orthorhombic CoTa(110) (space group Cmcm), slab thickness = 12.7 Å by HISS → density of states within about 0.2 eV of the Fermi energy 0.586 states/eV per atom
monoclinic IrS₄Sn (space group P2/m) by r2SCAN+D3(BJ) → density of states within about 0.2 eV of the Fermi energy 0.442 states/eV per atom
tetragonal BaNi₂SbSn(100) (space group P4/nmm), slab thickness = 9.0 Å by r2SCAN meta-GGA (remark: doubtful) → density of states within about 0.2 eV of the Fermi energy 0.821 states/eV per atom
orthorhombic SrZn₃(100) (space group Pmmn), slab thickness = 10.7 Å by r2SCAN meta-GGA → density of states within about 0.2 eV of the Fermi energy 0.472 states/eV per atom
tetragonal Cr₃Pd₂ (space group I4/mmm) by r2SCAN meta-GGA → density of states within about 0.2 eV of the Fermi energy 0.922 states/eV per atom
hexagonal AsAuSr (space group P6̄m2) by HSE06 hybrid DFT → density of states within about 0.2 eV of the Fermi energy 0.025 states/eV per atom
tetragonal Ir₃Ni (space group I4/mmm) by r2SCAN meta-GGA → density of states within about 0.2 eV of the Fermi energy 1.224 states/eV per atom, average Fermi velocity 3.765 10⁵ m/s
monoclinic Fe₅Ni(010) (space group C2/m), slab thickness = 14.6 Å by HSE06 hybrid DFT (remark: not the ground state) → density of states within about 0.2 eV of the Fermi energy 0.328 states/eV per atom, degree of spin polarisation around EF -34.77 %, largest atomic spin magnetic moment 3.271 Bohr magnetons
rhombohedral Si₂TaTi(112̄0) (space group R3̄m), slab thickness = 5.4 Å by DFT (PBEsol) → density of states within about 0.2 eV of the Fermi energy 0.932 states/eV per atom
Au₄Cu₅Zn, thin film exposing the (100) face, approximately 13 Å thick, indexed in the unit cell of the ordered structure by r2SCAN-L (remark: doubtful) → density of states within about 0.2 eV of the Fermi energy 0.295 states/eV per atom
HfW2TiO8 (space group Immm), (001) surface, 6.9 Å film by DFT (PBEsol) → density of states within about 0.2 eV of the Fermi energy 0.381 states/eV per atom
monoclinic BaGa₂GeIn(100) (space group C2), slab thickness = 7.2 Å by HISS+SOC (remark: doubtful) → density of states within about 0.2 eV of the Fermi energy 0.226 states/eV per atom
rhombohedral Pt₃Ti₂Zn₂(0001) (space group R3̄m), slab thickness = 19.9 Å by optPBE-vdW → density of states within about 0.2 eV of the Fermi energy 0.507 states/eV per atom
tetragonal AuCuNi₂ (space group P4mm) by HSE06 hybrid DFT (remark: doubtful: the run may have ended in a false, metastable or unconverged electronic or spin state) → density of states within about 0.2 eV of the Fermi energy 0.355 states/eV per atom, degree of spin polarisation around EF -42.45 %, largest atomic spin magnetic moment 1.048 Bohr magnetons
L12 GeNi₃ by BEEF-vdW → density of states within about 0.2 eV of the Fermi energy 0.592 states/eV per atom, average Fermi velocity 1.427 10⁵ m/s
kotulskite (PdTe), (101̄0) surface, slab thickness = 10.8 Å by WC → density of states within about 0.2 eV of the Fermi energy 0.483 states/eV per atom
tetragonal GePt₈(100) (space group I4/mmm), slab thickness = 16.5 Å by DFT (PBEsol) → density of states within about 0.2 eV of the Fermi energy 1.048 states/eV per atom
tetragonal CHf₂N(100) (space group P4/nmm), slab thickness = 6.4 Å by HSE06 hybrid DFT → density of states within about 0.2 eV of the Fermi energy 0.377 states/eV per atom
ScPtAgZn (space group F-43m), (110) surface, 4.5 Å film by DFT-LDA → density of states within about 0.2 eV of the Fermi energy 0.601 states/eV per atom
orthorhombic InPRh₂ (space group Pmmn) by r2SCAN meta-GGA → density of states within about 0.2 eV of the Fermi energy 0.284 states/eV per atom
1T-PdSe₂ (space group P3̄m1) by DFT-LDA → density of states within about 0.2 eV of the Fermi energy 0.411 states/eV per atom, average Fermi velocity 5.568 10⁵ m/s
orthorhombic Mo₆NbTa₅(001) (space group Immm), slab thickness = 20.3 Å by DFT (PBEsol) → density of states within about 0.2 eV of the Fermi energy 0.732 states/eV per atom
tetragonal CuInSn (space group P4/nmm) by DFT-LDA → density of states within about 0.2 eV of the Fermi energy 0.391 states/eV per atom
tetragonal Co₂Si₂W(100) (space group I4/mmm), slab thickness = 3.5 Å by r2SCAN+rVV10 → density of states within about 0.2 eV of the Fermi energy 0.708 states/eV per atom, degree of spin polarisation around EF -5.57 %, largest atomic spin magnetic moment 1.394 Bohr magnetons